Simulation summary

gallium monoarsenide (F-43m, cubic), Au-on-Ga substitution at the As-core perfect 60° dislocation, Burgers vector 1/2⟨110⟩, line along ⟨110⟩, glide plane (111), core structure: glide set, with a 5/7 ring and a single period, one defect per 16.0 Å of line by HSE06 on r2SCAN geometries (remark: the same calculation in r2SCAN missed its lab check in Si) → binding energy to the dislocation (positive = attractive) for a mid-gap Fermi level, charge state 0 at the core and -1 in the bulk 1.25 eV, Eb to the dislocation (q = +1, Eb > 0 attractive) 1.95 eV, Eb to the dislocation (q = 0, Eb > 0 attractive) 1.57 eV, Eb to the dislocation (q = -2, Eb > 0 attractive) 0.78 eV
SnSSe (S-Sn-Se from the bottom) on SnS2 bilayer sliding from AbC AcB to AbC BaC stacking, anion positions in capital letters, lowest plane first, strained to remove the lattice mismatch by r2SCAN+rVV10 (remark: not checked against measurements) → interlayer binding energy density in AbC BaC stacking 15.60 meV/Å², sliding energy barrier from AbC BaC stacking 19.15 meV per unit cell, sliding barrier per unit area out of AbC BaC stacking 1.620 meV/Å², sliding energy barrier from AbC AcB stacking 16.05 meV per unit cell, τ_max for interlayer sliding out of AbC BaC stacking 375 MPa
a-InGaO (In:Ga = 2:1), O atom (bonded to 3 In at 2.06 to 2.13 Å), defect-free, melt-quenched sample 4 by HSE06 on r2SCAN geometries (remark: such values missed their lab check; a learned potential made the glass) → ¹⁷O quadrupole coupling constant (C_Q) 5.66 MHz
zinc-blende gallium monophosphide, Ga-site Zn neighboring Ga-site Cd, charge -1, spin 1/2, about Cs symmetry, nucleus: P with 2 Ga at 2.31 Å, 1 Zn at 2.36 Å and 1 Cd at 2.55 Å, with the most spin by PBEsol on HSE06 geometries (remark: the isotropic part lacks core polarization; in a test radical the isotropic part was over 25% off the all-electron value) → isotropic ³¹P hyperfine coupling constant 49.5 MHz, ³¹P dipolar HFC A_dip (A∥ = A_iso + 2A_dip) 74.1 MHz
ZnO(0001) (wurtzite, hydroxylated, 5.6 bridging OH/nm²), surface Zn atom (bonded to 3 O, and to N of the adsorbate; 1.1 Å below the adsorbate-free surface's top heavy atom) beside the adsorbed product of the step O-H* + Sn(iPr)(NMe2)3 → O-Sn(iPr)(NMe2)2* + HNMe2, areal coverage of 0.92 per square nanometer by HSE06 ΔSCF on r2SCAN+rVV10 geometries (remark: its lab check passed, but had no case like this; the slab has an unscreened polarization field; the slab's own field lowers the top's lines by roughly 0.2 eV against the substrate's; the product may have lower forms) → Zn 2p3/2 binding energy shift relative to the substrate peak 0.12 eV
OH⁻-induced splitting of Sn(OH)F2-OSn(OH)3 (SnO2 model cluster) at its Sn–O bond under aqueous conditions, microsolvated by 3 additional H2O, c(etchant) = 1 mol/L, bond hydrolysis by r2SCAN-D4/SMD//B3LYP-D4 (remark: this method missed its lab check; the change with temperature is unreliable; the metal has fewer neighbors than in many solids, so may react far more easily than its film; the metal may hold too few waters; ωB97M-V's barriers on metals are below measured ones; forms with a further bridge, which can be much lower, were left out) → lg(k/s⁻¹) per bond from Eyring theory at 80 °C and c(etchant) = 1 mol/L 4.4
magnesium monoxide (Fm-3m, cubic), Mg-site Sc neighboring Mg-site B, charge +1, spin 1/2, about Cs symmetry, nucleus: O with 4 Mg at 1.98 to 2.12 Å and 1 Sc at 2.04 Å, 2.76 Å from the atom with the most spin, mean of 2 alike by HSE06 → net p-electron spin within the atom's projector augmented-wave sphere 0.022 electrons
monoclinic HfO2 (P21/c), Ba on Hf's site next to a vacancy of O, charge -1, spin 1/2, on the O site with 3 Hf at a mean 2.08 Å, about C1 symmetry, nucleus: Ba with 8 O at 2.38 to 3.37 Å, part of the defect, 3.54 Å from the atom with the most spin by HSE06 → CQ(¹³⁷Ba) -122 MHz, EFG asymmetry parameter η 0.81, integrated spin magnetization in the atom's Voronoi volume 0.169 electrons, site-projected net spin of s character (PAW sphere) 0.012 electrons, net p-electron spin within the atom's projector augmented-wave sphere 0.022 electrons, d-orbital spin population in the atom's PAW sphere 0.058 electrons